Simulation summary

Formula; System; Functional; Remark; Result
clean Si(100)-p(2×2) with buckled dimers; "C atom (in C4H10Ga; bonded to 3 H and C; one of 2 alike) of reacted GaEt3 (split into C4H10Ga (on Si) and C2H5 (on Si)), adsorbate coverage of 0.85 per nm²"; r²SCAN+rVV10; other products may be lower; "bond length C-H 1.09 Å; bond length C-C 1.53 Å; height above the adsorbate-free surface's top heavy atom 3.2 Å"
bare Mo(110); "C atom (in C3H7Si; bonded to 3 H and C) of reacted Si(nPr)Cl3 (split into C3H7Si (on Mo) and 3 × Cl (on Mo)), coverage 0.89 per nm²"; r²SCAN+rVV10; other products may be lower; "bond length C-H 1.09 Å; bond length C-C 1.52 Å; height above the adsorbate-free surface's top heavy atom 5.7 Å"
clean GaN(101̄0) surface; "C atom (in CH3In; bonded to 3 H and In) of reacted InMe3 (split into CH3In (on Ga and N), CH3 (on N) and CH3 (on Ga)), adsorbate coverage of 1.01 per nm²"; r²SCAN+rVV10; other products may be lower; "bond length C-H 1.09 Å; bond length C-In 2.15 Å; height above the adsorbate-free surface's top heavy atom 3.5 Å"
hydroxylated α-Al2O3(0001), with 15.3 bridging OH per nm²; "C atom (in C6H18N3Zr; bonded to 3 H and N; one of 6 alike) of the adsorbed product of the step O-H* + Zr(NMe2)4 → O-Zr(NMe2)3* + HNMe2, coverage 0.73 per nm²"; r²SCAN+rVV10; the product may have lower forms; "bond length C-H 1.10 Å; bond length C-N 1.45 Å; height above the adsorbate-free surface's top heavy atom 4.2 Å"
bare β-Si₃N₄ (0001) surface; "C atom (bonded to H and 2 C, and to Si of the surface; one of 2 alike) of intact adsorbed pyridine, adsorbate coverage of 0.67 per nm²"; r²SCAN+rVV10; the surface is metastable, as it has a lower form; "bond length C-H 1.09 Å; shortest bond length C-C 1.51 Å; longest bond length C-C 1.57 Å; bond length C-Si (to the surface) 1.86 Å; height above the adsorbate-free surface's top heavy atom 1.1 Å"
silanol-terminated SiO₂ (α-cristobalite, (101) face) with 4.9 single ≡Si–OH sites per nm²; "C atom (in C3H9O3Si; bonded to 3 H and O; one of 3 alike) of the adsorbed product of the step O-H* + SiPh(OMe)3 → O-Si(OMe)3* + C6H6, adsorbate coverage of 0.61 per nm²"; r²SCAN+rVV10; the product may have lower forms; "bond length C-H 1.09 Å; bond length C-O 1.43 Å; height above the adsorbate-free surface's top heavy atom 2.0 Å"
Cu(111) (clean surface); "C atom (in C6H6N; bonded to H and 2 C; one of 4 alike) of the adsorbed product of the step aniline → NHPh* + H* (aniline dissociates at a bond to H), adsorbate coverage of 1.14 per nm²"; r²SCAN+rVV10; the product may have lower forms; "bond length C-H 1.09 Å; shortest bond length C-C 1.39 Å; longest bond length C-C 1.41 Å; height above the adsorbate-free surface's top heavy atom 2.8 Å"
clean AlN(101̄0) surface; "C atom (in C2H6N; bonded to 3 H and N; one of 2 alike) of reacted SiMe2(NMe2)2 (split into C4H12NSi (on Al and N) and C2H6N (on Al)), adsorbate coverage of 1.08 per nm²"; r²SCAN+rVV10; other products may be lower; "bond length C-H 1.10 Å; bond length C-N 1.45 Å; height above the adsorbate-free surface's top heavy atom 2.5 Å"
Ru(0001) (clean surface); "C atom (in C6H18HfN3; bonded to 3 H and N; C-N 1.45 Å; one of 5 alike) of the adsorbed product of the step Hf(NMe2)4 → Hf(NMe2)3* + NMe2*, adsorbate coverage of 0.99 per nm²"; r²SCAN+rVV10; the product may have lower forms; "bond length C-H 1.10 Å; height above the adsorbate-free surface's top heavy atom 5.2 Å"
amorphous HfO2 with 6.7 OH per nm²; "C atom (bonded to 3 H and N; one of 2 alike) of intact adsorbed 1,3-dimethylimidazol-2-ylidene, coverage 0.84 per nm²"; r²SCAN+rVV10; one small patch, and a learned potential made the glass; "bond length C-H 1.09 Å; bond length C-N 1.45 Å; height above the adsorbate-free surface's top heavy atom -0.3 Å"
bare Rh(111); "C atom (in C4H9S; bonded to 3 H and C) of reacted BuSH (split into C4H9S (on Rh) and H (on Rh)), coverage 1.01 per nm²"; r²SCAN+rVV10; other products may be lower; "bond length C-H 1.09 Å; bond length C-C 1.52 Å; height above the adsorbate-free surface's top heavy atom 3.6 Å"
(2×2) phase of fcc-site O on Ir(111) at 1/4 ML coverage; "C atom (in C6H5CoO; bonded to H, 2 C and Co; one of 5 alike) of reacted CoCp(CO)2 (split into C6H5CoO (on Ir) and CO (on Ir)), adsorbate coverage of 0.98 per nm²"; r²SCAN+rVV10; other products may be lower; "bond length C-H 1.08 Å; shortest bond length C-C 1.42 Å; longest bond length C-C 1.43 Å; bond length C-Co 2.06 Å; height above the adsorbate-free surface's top heavy atom 2.9 Å"
clean TiN(100) surface; "C atom (bonded to H, 2 C and Zr; one of 5 alike) of intact adsorbed ZrCp(NMe2)3, adsorbate coverage of 0.86 per nm²"; r²SCAN+rVV10; -; "bond length C-H 1.08 Å; shortest bond length C-C 1.40 Å; longest bond length C-C 1.42 Å; bond length C-Zr 2.66 Å; height above the adsorbate-free surface's top heavy atom 5.0 Å"
hydroxyl-terminated wurtzite ZnO(0001) with bridging OH at a surface density of 5.6 nm⁻²; "C atom (in C2H6GaO; bonded to 2 H, C and Ga) of the adsorbed product of the step O-GaEt2* + H2O → O-GaEt(OH)* + C2H6 (earlier: GaEt3 binds at O-H and loses Et as C2H6), adsorbate coverage of 0.92 per nm²"; r²SCAN+rVV10; "the slab has an unscreened polarization field; the product may have lower forms"; "bond length C-H 1.09 Å; bond length C-C 1.53 Å; bond length C-Ga 1.96 Å; height above the adsorbate-free surface's top heavy atom 3.2 Å"
gaseous tris(tert-butoxo)bismuth (Bi(OtBu)3); "C atom (bonded to 3 H and C; one of 9 alike), molecule in vacuo"; r²SCAN+rVV10; -; "bond length C-H 1.09 Å; bond length C-C 1.53 Å"
gaseous butanal; C atom (bonded to 3 H and C), isolated molecule; r²SCAN+rVV10; -; "bond length C-H 1.09 Å; bond length C-C 1.52 Å"
gaseous dichlorobis(cyclopentadienyl)zirconium (ZrCp2Cl2); "C atom (bonded to H, 2 C and Zr; one of 10 alike), molecule in vacuo"; r²SCAN+rVV10; -; "bond length C-H 1.08 Å; shortest bond length C-C 1.41 Å; longest bond length C-C 1.42 Å; bond length C-Zr 2.53 Å"
W(110) (clean surface); "C atom (in C8H24N4Ta; bonded to 3 H and N; C-N 1.47 Å; one of 6 alike) of reacted Ta(NMe2)5 (split into C8H24N4Ta (on W) and C2H6N (on W)), adsorbate coverage of 0.88 per nm²"; r²SCAN+rVV10; other products may be lower; "bond length C-H 1.10 Å; height above the adsorbate-free surface's top heavy atom 2.9 Å"
gaseous tris(acetylacetonato)aluminium (Al(acac)3); "C atom (bonded to 3 H and C; one of 6 alike), isolated molecule"; r²SCAN+rVV10; -; "bond length C-H 1.09 Å; bond length C-C 1.50 Å"
structurally distorted (100)-oriented cubic TaN with a bare surface; C atom (bonded to 3 H and Al) of intact adsorbed AlMe3, adsorbate coverage of 0.65 per nm²; r²SCAN+rVV10; "the thin slab distorts; the surface is metastable, as it has a lower form"; "bond length C-H 1.10 Å; bond length C-Al 1.97 Å; height above the adsorbate-free surface's top heavy atom 2.5 Å"
Ta(110) (clean surface); "C atom (in CH3O; bonded to 3 H and O) of reacted MeOH (split into CH3O (on Ta) and H (on Ta)), adsorbate coverage of 0.81 per nm²"; r²SCAN+rVV10; other products may be lower; "bond length C-H 1.09 Å; bond length C-O 1.45 Å; height above the adsorbate-free surface's top heavy atom 2.8 Å"
hydroxylated monoclinic ZrO2(-111), with 4.5 bridging OH per nm²; "C atom (in C6H13S; bonded to 2 H, C and S) of reacted HexSH (split into C6H13S (on Zr) and H (on O)), coverage 0.75 per nm²"; r²SCAN+rVV10; other products may be lower; "bond length C-H 1.09 Å; bond length C-C 1.53 Å; bond length C-S 1.83 Å; height above the adsorbate-free surface's top heavy atom 2.3 Å"
gaseous 2,3-dimethyl-1,3-butadiene (dmbd); "C atom (bonded to 2 H and C; one of 2 alike), molecule in vacuo"; r²SCAN+rVV10; -; "bond length C-H 1.08 Å; bond length C-C 1.34 Å"
NiSi(010) (clean surface, Pnma indexing, b = shortest axis); C atom (bonded to H, C and S, and to Si of the surface) of intact adsorbed thiophene, adsorbate coverage of 0.89 per nm²; r²SCAN+rVV10; "the thin slab distorts; the surface is metastable, as it has a lower form"; "bond length C-H 1.09 Å; bond length C-C 1.56 Å; bond length C-S 1.86 Å; bond length C-Si (to the surface) 1.95 Å; height above the adsorbate-free surface's top heavy atom 1.7 Å"